Ta3Mn3Co3Al2Ga (Imm2, No. 44) was studied in MACE-MPA-0 (machine-learned potential), where its transverse wave speed cT in a polycrystalline solid equals 3.017 km s⁻¹ and its elastic Debye temperature θD equals 424.9 K. HfSc2PdCu2Zn3 (Amm2, No. 38) was studied in SevenNet-0 (machine-learned potential), where its transverse wave speed cT in a polycrystalline solid equals 1.661 km s⁻¹ and its elastic Debye temperature θD equals 219.3 K. Within DFT (r2SCAN), MoRuIr6Co4 (P-1, No. 2) (remark: doubtful) is found to have a transverse wave speed cT in a polycrystalline solid of 2.999 km s⁻¹ and an elastic Debye temperature θD of 419.8 K. Zr6Co3RuSn6 (P-6, No. 174) was studied in PET-OMat-S (machine-learned potential), where its transverse wave speed cT in a polycrystalline solid equals 2.413 km s⁻¹ and its elastic Debye temperature θD equals 298.1 K.